Computed values

crystal  space group  system  functional  remark  result
cubic perovskite PbTiO3  -  -  WC  -  computed smallest direct gap 1.468 eV
Cs3La3Si2I4  Cc  -  PBE+D3(BJ)  doubtful: it includes the strain energy of another functional's geometry  formation energy -0.99 eV per atom
CuNiO2  Pmmm  -  DFT-PBE  -  density 6.824 g/cm³; mean distance to the nearest neighbour 2.108 Å; lattice constant a 2.979 Å; lattice constant b 2.983 Å; lattice constant c 4.223 Å; mean distance from the Cu site to its 6 nearest neighbours 2.109 Å
ordered W0.5Mo0.5O3  P2_1  +1.5% [010] uniaxial strain  DFT-PBEsol  -  volume 13.8 Å³ per atom
Te-I  -  +0.75% [1-100] uniaxial strain  DFT-PBEsol  -  energy relative to the unstrained cell 0.158 meV/atom; uniaxial stress, positive in tension 0.218 GPa
ordered AlIn0.5Ga0.5O3  R3  +0.8% [11-20] uniaxial strain  DFT-PBEsol  -  mean transverse strain -0.227 %
NaBiS2  R-3m  -  DFT-PBE  -  formation energy -0.74 eV per atom
Sn3ZnO4  Cmmm  -  LAK  -  density of states within about 0.2 eV of the Fermi level 0.248 states/eV per atom
Ta2VC3  Immm  (001) in-plane biaxial strain of -2.4%  DFT-r2SCAN  -  density of states within about 0.2 eV of the Fermi level 0.401 states/eV per atom; energy relative to the unstrained cell 27.28 meV/atom; mean in-plane stress, positive in tension -17.71 GPa
Sc3AlN4  Cmmm  -1.6% biaxial strain in the (001) plane  PET-OMAD-S (machine-learned potential)  -  energy relative to the unstrained cell 8.121 meV/atom; mean in-plane stress, positive in tension -7.996 GPa
FeNbS4  P-6m2  spins alternating (0001) planes  PBE+D3(BJ)  -  density of states within about 0.4 eV of the Fermi level 0.602 states/eV per atom; largest spin moment on one atom 1.560 μB; energy relative to the ferromagnetic start 7.00 meV per Fe atom
ZrTi3Si3Ge  Pm  -3% biaxial strain in the (001) plane  DFT-PBEsol  doubtful  energy relative to the unstrained cell 23.95 meV/atom
Ta2VN3  P-6  -  vdW-DF-cx  -  volume 10.6 Å³ per atom
Ta2W3CN4  P-6m2  -  DFT-r2SCAN  -  volume 10.6 Å³ per atom
ordered Mg0.75Zn0.25O  P-43m  (001) in-plane biaxial strain of -1%  DFT-PBE  -  density 3.454 g/cm³; mean distance to the nearest neighbour 1.988 Å; shortest distance from O to its first shell of neighbours 1.984 Å; longest distance from O to its first shell of neighbours 2.015 Å; strain normal to the (001) plane 1.386 %
In2Ga2AlAs5  R3m  +3% biaxial strain in the (0001) plane  PET-MAD-S 1.6 (machine-learned potential)  -  energy relative to the unstrained cell 17.25 meV/atom; mean in-plane stress, positive in tension 3.591 GPa